DFT results

compound, space group, functional, cell volume per atom [Å3/atom]
Ca2NiAuN, P4/mmm, BLYP, 19.1